As measured, Zr (P63/mmc) has a work function of 4 eV. When a (11-20)-oriented alpha-zirconium surface (P63/mmc, hexagonal) (d_slab = 9.7 Å) is calculated with PBE, the work function is 3.12 eV.
When a (110)-oriented CrMo2 surface (I4/mmm, tetragonal) (d_slab = 6.5 Å) is calculated with r²SCAN (remark: doubtful: it includes the strain energy of another functional's geometry), the surface energy is 3.09 J/m2.
When a (110)-oriented Ag3Ni surface (P4/mmm, tetragonal) (d_slab = 6.0 Å) is calculated with PBE (remark: doubtful: it includes the strain energy of another functional's geometry), the surface energy is 1.01 J/m2.
When a free-standing 2D crystal of Cd2I3Cl (R-3m, rhombohedral) (3-layer slab) is calculated with optB86b-vdW, the calculated smallest direct gap is 1.973 eV.
We ran PET-OMat-S+D3(BJ) (machine-learned potential) on a free-standing 2D crystal of SO6I2 (C2/c, monoclinic) (2-layer slab) and found that its cleavage energy is 0.25 J/m2.
When Si2CSn (Pmn21) is calculated with PBE, the volume is 18.2 Å³/atom.
We ran PBE+D3(BJ) on a (11-20)-oriented Al2PAs surface (R3m, rhombohedral) (d_slab = 9.9 Å) and found that its ionization potential is 5.49 eV.
We ran PBE+D3(BJ) on Zn substituting for Mg (12-fold site) in La2Mg17 (P63/mmc, hexagonal) (1-in-34 replacement) (remark: doubtful: it includes the strain energy of another functional's geometry) and found that its substitution energy is -0.05 eV.
We ran PBE on the (001) surface of PtGa (P213) (7.5 Å film) and found that its work function is 4.66 eV.
We ran r²SCAN on TaHfB2 (P4/mmm, tetragonal) and found that its volume is 12.9 Å³/atom.
When Ga substituting for Zn in Cu2ZnSnS4 (I-42m) (1 in 4) is calculated with LAK, the calculated widest gap near the Fermi level is 0.336 eV and the calculated gap between filled and empty levels is 0.000 eV.
When a (110) film of IrCuAl2 (about 8 Å thick, with Ti for the outermost Al) is calculated with PBE, the work function is 4.17 eV.
We ran PET-MAD-S 1.6 (machine-learned potential) on the (11-20) surface of lanthanum copper oxysulfide (LaCuOS) (P-6m2, hexagonal) (d_slab = 8.0 Å) and found that its surface energy is 0.25 J/m2.
When a neutral O vacancy (site 1 of 8) in Hf2TiVO8 (Pm) (24-atom cell) is calculated with r²SCAN, the net spin moment of the cell is 2 μB and the largest spin moment on one atom is 0.751 μB.
When Ge substituting for Al in AlInAsSb (R3m, rhombohedral) (1-in-7 replacement) is calculated with r2SCAN+D3(BJ) (remark: doubtful: it includes the strain energy of another functional's geometry), the substitution energy is 1.53 eV.
We ran PBE on the (10-10) surface of wurtzite AlP (P63mc) (10.0 Å film) and found that its electron affinity is 3.90 eV.
When Zr substituting for Hf (site 1 of 3) in TiHf5N6 (P4/mmm, tetragonal) (Zr doping level: 20%) is calculated with r²SCAN (remark: doubtful), the change in volume per atom is 0.875 %.
When MgO (Fm-3m) is measured, the electron affinity is 0.85 eV. We ran AM05 on the (110) surface of MgO (F-43m) (6.5 Å film) and found that its electron affinity is 2.36 eV.
We ran revPBE on ZrHfGe2O8 (I-4, tetragonal) and found that its calculated band gap is 4.02 eV.
We ran PBE on neutral O in an interstitial position in Zr2CN (R-3m, rhombohedral) (28-site supercell) and found that its density of states within about 0.4 eV of the Fermi level is 0.209 states/eV per atom.
We ran LDA on a (100)-oriented double perovskite strontium magnesium tungstate surface (I4/m, tetragonal) (d_slab = 5.5 Å) and found that its ionization potential is 5.22 eV.
When the (010) surface of cerussite (lead carbonate) (Pnma, orthorhombic) (d_slab = 5.2 Å) is calculated with PBEsol, the electron affinity is 2.87 eV.
When a (100)-oriented In2NP surface (Pmn21, orthorhombic) (d_slab = 3.8 Å) is calculated with PBEsol, the electron affinity is 3.93 eV.
When a (101)-oriented Pb2Rh surface (I4/mcm, tetragonal) (d_slab = 11.0 Å) is calculated with r2SCAN+rVV10 (remark: doubtful: it includes the strain energy of another functional's geometry), the surface energy is 0.84 J/m2.
We ran MS2 on Rb4B4Se9S3 (P1, triclinic) and found that its calculated band gap is 2.20 eV.
When a (110)-oriented BC8 germanium surface (d_slab = 9.8 Å, hydrogen termination) is calculated with optB86b-vdW (remark: doubtful: it includes the strain energy of another functional's geometry), the surface energy relative to the bulk and H2 molecules is 0.667 J/m².
We ran rev-vdW-DF2 on a free-standing 2D crystal of β-H2CdO2 (1 ML) and found that its height between the outermost atoms is 4.159 Å and its lattice constant a is 3.542 Å.
When a (001)-oriented In2B surface (Pnnm, orthorhombic) (d_slab = 9.5 Å) is calculated with PBE+D4 (remark: doubtful: it includes the strain energy of another functional's geometry), the surface energy is 1.00 J/m2.
When a (001)-oriented Fe6Mn surface (C2/m, monoclinic) (d_slab = 5.6 Å) is calculated with PBE, the work function is 4.27 eV.
We ran PBEsol on NiPtK4 (R-3m, rhombohedral) and found that its lattice constant a is 5.288 Å, its lattice constant c is 26.12 Å, its density is 3.230 g/cm³, its mean distance to the nearest neighbour is 3.214 Å and its shortest distance between two atoms is 3.193 Å.
When PbGeSi6C6Sn2 (Pm) is calculated with PET-OMAD-S (machine-learned potential), the bulk modulus is 97 GPa.
We ran HSE06@PBE on a free-standing 2D crystal of portlandite (CaH2O2) (3-layer slab) and found that its calculated band gap is 5.34 eV.